First-principles data

Task: estimate the DD-r²SCAN result for the La-H pair (La_Hf–H_i) in monoclinic hafnium dioxide (spin magnetic moments of 0 and 1 μB in charge states 0 and -1, respectively) (remark: one charge is never the lowest (negative U); such values missed their lab check).
Answer: vertical photoionization energy (electron release from charge -1) 1.56 eV